## XeF2 on α-cristobalite SiO2(101) with 2.4 trimethylsiloxy and 2.4 OH groups per nm², non-dissociative adsorption, θ = 0.61 nm⁻²
RPBE-D3//r2SCAN+rVV10 results
remark: not checked against measurements; distant slab atoms move, so it may depend on the cell's size; one of several forms of this termination; at best metastable, as a reacted form is lower in r2SCAN+rVV10
adsorption energy (negative if bound): -0.37 eV